Calculated properties

Sc4GeSe2Te [P2/m] was studied in DFT-PBEsol (remark: without LO-TO splitting), where its highest optical phonon frequency at Γ equals 265 1/cm.
Within DFT (LDA), Ag2 Ge1 Hg1 Se3 Te1 [Cm] is found to have a formation energy from the elements of -0.08 eV per atom.
Within hybrid DFT (HSE06), Cd5ZnO6 [P-4m2] is found to have a formation energy from the elements of -1.04 eV per atom.
Bi2 La3 Te1 [Immm] was studied in DFT-PBEsol (remark: without LO-TO splitting), where its highest optical phonon frequency at Γ equals 135 1/cm.
Within SevenNet-0 (machine-learned potential), Al4 As2 In1 P3 [R3m] (pressure: 1.5 GPa) is found to have a volume of 22.4 Å³/atom.
Within DFT (r2SCAN), Ag2 Mg1 S4 Sn1 [P-42m] is found to have a conduction-band effective mass of 0.20 m_0.
Within GW (G₀W₀@HSE06), CuAu-ordered CuAlSe2 (+1.6% strain applied along the [110] axis) is found to have a computed Eg (direct) of 2.310 eV. Experiment gives unstrained CuAlSe2 (I-42d) a band gap of 2.7 eV.
Mo1 S4 Zr1 [Pm] was studied in HSE06+D3(BJ), where its formation energy from the elements equals -1.22 eV per atom.
Al2 Ru1 Ti1 [F-43m] was studied in DFT-PBEsol, where its lowest zone-center optical phonon frequency (negative if imaginary) equals 188.1 1/cm.
Within DFT-PBEsol, half-Heusler TaRhSn (+1.5% biaxial strain parallel to (001)) is found to have a volume of 19.4 Å³/atom.
In3Ge [I4/mmm] was studied in PET-OMat-S (machine-learned potential) (remark: doubtful: it relaxed to a cell whose proportions differ from the given one's by over 8%), where its bulk modulus B equals 47 GPa.
K1 La1 Rb1 Te4 Y1 [P2/m] was studied in HISS, where its volume equals 38.5 Å³/atom.
Within DFT-PBEsol, zinc-blende SiGe [F-43m] (+3% shear strain between [001] and [110]) is found to have a strain energy Es of 4.161 meV atom⁻¹ and a τ of 2.094 GPa.
Within PET-OMat-S (machine-learned potential), Sc2RuCd2 [I4/mmm] is found to have a lowest zone-center optical phonon frequency (negative if imaginary) of 66.89 1/cm.
F8 In1 Pt2 [C2/m] was studied in hybrid DFT (HSE06), where its mean density of states in a window of roughly ±0.4 eV centred on EF equals 0.163 states/eV per atom.
Within DFT (r2SCAN), Ga1 N1 Y3 [Pm-3m] (uniaxial [001] strain of +1.6%, laterally clamped) is found to have a ρλ along the c-axis of 21.91 10⁻¹⁶ Ω m², a strain energy Es of 3.297 meV atom⁻¹ and a σ_uniaxial (tensile > 0) of 2.997 GPa.